triclinic C16H13N3O4S2 [P-1] was studied in HSE06, where its calculated minimum direct energy gap equals 3.70 eV and its calculated band gap with SOC equals 3.68 eV.
Within HSE06, orthorhombic PbC4N6 [Pnma] is found to have a calculated minimum direct energy gap of 4.77 eV, a calculated band gap with SOC of 4.18 eV and a calculated lowest direct energy gap with spin–orbit effects of 4.18 eV.
C10H10Cl6N2O2U [P-1] was studied in r2SCAN+rVV10, where its calculated minimum direct energy gap equals 2.69 eV and its calculated band gap with SOC equals 2.42 eV.
Within r2SCAN+rVV10, monoclinic K2BaUSe4 [P2/m] is found to have a calculated minimum direct energy gap of 0.74 eV.